| Crystal | System | Method | Remark | Result |
|---|---|---|---|---|
| amorphous Ta2O5 with 4.7 OH per nm² | N atom (in C6H18N3Ti; bonded to 2 C and Ti; accepting an H bond from O; one of 3 alike) of the adsorbed product of the step O-H* + Ti(NMe2)4 → O-Ti(NMe2)3* + HNMe2, coverage 0.79 per nm² | r2SCAN ΔSCF on r2SCAN+rVV10 geometries | not checked against measurements; one small patch, and a learned potential made the glass; the surface is metastable, as it has a lower form; the product may have lower forms | N 1s XPS chemical shift vs. N bonded to 2 C and Ti in gas-phase Ti[N(CH3)2]4 -0.53 eV; initial-state part of the N 1s shift (relative to N bonded to 2 C and Ti in gaseous Ti(NMe2)4) 0.53 eV; final-state (screening) part of the N 1s shift (relative to N bonded to 2 C and Ti in gaseous Ti(NMe2)4) -1.06 eV |
| c-indium oxide | vacancy–Zn defect pair (VIn–ZnIn), charge -1, spin 1/2, on the In site with 6 O at a mean 2.18 Å and the In site with 6 O at a mean 2.19 Å, about C1 symmetry, nucleus: In with 6 O at 2.11 to 2.47 Å, 2.47 Å from the atom with the most spin | hybrid DFT (HSE06) | the isotropic part lacks core polarization | smallest-magnitude principal component of the indium-115 hyperfine interaction -33.6 MHz; A(¹¹⁵In) principal value (second largest in magnitude) -34.4 MHz; largest-magnitude principal component of the indium-115 hyperfine interaction -35.0 MHz |
| atomic Cl adsorbed on chlorinated α-Al2O3(0001), with 5.1 terminal Cl and 5.1 bridging OH per nm² | surface concentration 0.73E14 cm-2 | r2SCAN+rVV10 | - | sum of the net atomic Bader charges over the adsorbate -0.27 e; vacuum level shift ΔE_vac due to adsorption -0.15 eV; size of the Hirshfeld-partitioned spin moment on the adsorbed species 0.57 μ_B |
| TiBr4/SiH3Cl thermal ALD process for TiSi2 on Si-terminated TiSi2(111) (C54 phase) | doses: 10 Pa for 2 s then 100 Pa for 10 s, with 5 s purges | a mean-field microkinetic model on r2SCAN+rVV10//rev-vdW-DF2 (worse than guessing on published processes) | this model missed its lab check; depends on steps whose barriers are unknown; some by-products' volatility is assumed; saturation is unsure, as dense layers rebuild the surface; no growth of TiSi2; that may be false, as this functional puts deposition too far uphill; not yet steady | net Si growth per cycle at 200 °C 0.00 atoms/nm²; net Ti growth per cycle at 200 °C 0.00 atoms/nm² |
| the first intermediate in the aqueous cleavage of the Si-O bond of SiH2(OSiH3)-OSiH3 (a cluster model of hydrogen silsesquioxane) by H3PO4 | 3 further explicit waters, etchant at 1 mol/L, associative path; at this point: adduct | ωB97M-V/SMD//B3LYP-D4 | - | bond order (Wiberg) of the Si–O linkage to the departing fragment 0.54; net atomic charge of the silicon centre from intrinsic atomic orbitals 1.32 e; q_IAO(leaving O) -1.01 e |
| aqueous cleavage of the B-O bond of B(OH)2-OSi(OH)3 (a cluster model of borosilicate glass) by water (helped by NH4⁺) | 3 added explicit waters, c(etchant) = 1 mol/L, associative path instead of the lowest path located | ωB97M-V/C-PCM//B3LYP-D4 | this method missed its lab check | effective activation Gibbs energy at 25 °C (maximum rise above the lowest preceding minimum, reactants included) 78.8 kJ mol⁻¹ |
| hydroxylated hexagonal La2O3(0001) surface at a coverage of 10.0 OH nm⁻² | S atom (in C2H5S; bonded to C, and to 2 La of the surface; accepting an H bond from O) of the adsorbed product of the step OH* + EtSH → SEt* + H2O, areal coverage of 0.83 per square nanometer | r2SCAN on r2SCAN+rVV10 geometries | one of several forms of this termination; the surface is metastable, as it has a lower form; the product may have lower forms; a little less sure, as it converged slowly | S Bader charge (core-hole state, incl. hole charge) -0.34 e; adsorbate Bader electron gain in the core-hole state (overstates charge transfer) 0.23 |
| aqueous Si(NH2)3-NHCH3 + HF2⁻ reaction (Si–N cleavage, SiCN cluster model) | explicit solvation by 3 further H2O, 1 mol dm⁻³ etchant, by an associative mechanism | r2SCAN-D4/SMD//B3LYP-D4 | this method missed its lab check; ωB97M-V's Si-N barriers are far below those from measured etch rates | effective activation Gibbs energy at 25 °C (maximum rise above the lowest preceding minimum, reactants included) 23.3 kJ mol⁻¹; base-10 logarithm of the per-bond Eyring rate in s⁻¹ at 25 °C and an etchant concentration of 1 mol L⁻¹ 8.7 |